Nb$_{2}$Al (space group P4$_{2}$/mnm)
functional: r2SCAN
Nb-projected mean phonon frequency: 166 cm^-1
Al-projected mean phonon frequency: 297 cm^-1

KCO$_{2}$N$_{3}$ (space group P2$_{1}$/c)
functional: r2SCAN
K-projected mean phonon frequency: 107 cm^-1
C-projected mean phonon frequency: 837 cm^-1
O-projected mean phonon frequency: 464 cm^-1
N-projected mean phonon frequency: 694 cm^-1

Ca$_{4}$Nb$_{2}$O$_{9}$ (space group P2$_{1}$/c)
functional: r2SCAN
Ca-projected mean phonon frequency: 220 cm^-1
Nb-projected mean phonon frequency: 249 cm^-1
O-projected mean phonon frequency: 407 cm^-1

LaNi$_{2}$Si$_{2}$ (space group I4/mmm)
functional: r2SCAN
La-projected mean phonon frequency: 121 cm^-1
Ni-projected mean phonon frequency: 157 cm^-1
Si-projected mean phonon frequency: 280 cm^-1

barium trisulfide (BaS$_{3}$) (space group P$\bar{4}$2$_{1}$m)
functional: r2SCAN+rVV10
Ba-projected mean phonon frequency: 84 cm^-1
S-projected mean phonon frequency: 231 cm^-1

CsGa$_{3}$ (space group I$\bar{4}$m2)
functional: r2SCAN
Cs-projected mean phonon frequency: 70 cm^-1
Ga-projected mean phonon frequency: 134 cm^-1

Li2ZnGeSe4 (space group Pc)
functional: r2SCAN
Li-projected mean phonon frequency: 316 cm^-1
Zn-projected mean phonon frequency: 142 cm^-1
Ge-projected mean phonon frequency: 204 cm^-1
Se-projected mean phonon frequency: 140 cm^-1

MgZnTe$_{2}$ (space group P$\bar{4}$m2)
functional: r2SCAN+rVV10
Mg-projected mean phonon frequency: 236 cm^-1
Zn-projected mean phonon frequency: 132 cm^-1
Te-projected mean phonon frequency: 104 cm^-1

scandium fluoride (ScF$_{3}$) (space group R$\bar{3}$c)
functional: r2SCAN
Sc-projected mean phonon frequency: 315 cm^-1
F-projected mean phonon frequency: 266 cm^-1

indium tellurate (In$_{2}$TeO$_{6}$) (space group Pnnm)
functional: r2SCAN
In-projected mean phonon frequency: 172 cm^-1
Te-projected mean phonon frequency: 258 cm^-1
O-projected mean phonon frequency: 463 cm^-1

HgCd$_{2}$SeS$_{2}$ (space group Cmc2$_{1}$)
functional: r2SCAN+rVV10
Hg-projected mean phonon frequency: 58 cm^-1
Cd-projected mean phonon frequency: 99 cm^-1
Se-projected mean phonon frequency: 148 cm^-1
S-projected mean phonon frequency: 247 cm^-1

Ho$_{2}$Te$_{4}$O$_{11}$ (space group C2/c)
functional: r2SCAN
Ho-projected mean phonon frequency: 132 cm^-1
Te-projected mean phonon frequency: 186 cm^-1
O-projected mean phonon frequency: 417 cm^-1

Cs3BiSe3 (space group P213)
functional: r2SCAN+rVV10
Cs-projected mean phonon frequency: 55 cm^-1
Bi-projected mean phonon frequency: 82 cm^-1
Se-projected mean phonon frequency: 106 cm^-1

SrAu2(SO4)4 (space group Fddd)
functional: r2SCAN
Sr-projected mean phonon frequency: 131 cm^-1
Au-projected mean phonon frequency: 144 cm^-1
S-projected mean phonon frequency: 667 cm^-1
O-projected mean phonon frequency: 518 cm^-1

LiRuF$_{6}$ (space group R$\bar{3}$)
functional: r2SCAN
Li-projected mean phonon frequency: 313 cm^-1
Ru-projected mean phonon frequency: 290 cm^-1
F-projected mean phonon frequency: 323 cm^-1

Ag4Sn3Se8 (space group R-3m)
functional: r2SCAN+rVV10
Ag-projected mean phonon frequency: 80 cm^-1
Sn-projected mean phonon frequency: 120 cm^-1
Se-projected mean phonon frequency: 135 cm^-1